First-principles data

Within DFT-r2SCAN, YIrSi (F-43m) is found to have a net moment of 0.00 μB per atom.
Within r2SCAN+rVV10, Sb2Si3O9 (P63/m) is found to have an energy of formation of -2.49 eV per atom.
Within DFT-r2SCAN, Ba2Rh3Cd (R-3m, #166) is found to have an energy of formation of -0.23 eV per atom.
Sr2GeO4 (Fddd, #70) was studied in DFT-HSE06, where its calculated band gap equals 5.23 eV.
Sn(SO4)I2 (P4/nmm, #129) was studied in r2SCAN+rVV10, where its volume equals 25.6 Å³ per atom.
PbHg2Br3Cl3 (R3, #146) was studied in a switching path (energies and Berry phases in r2SCAN+rVV10), where its ideal switching field equals 15.7 MV/cm.
Within DFT-r2SCAN, CdSe (Fm-3m, #225) is found to have a net moment of 0.00 μB per atom.
LiSrBiTe (P4/nmm, #129) was studied in r2SCAN+rVV10, where its energy of formation equals -1.20 eV per atom.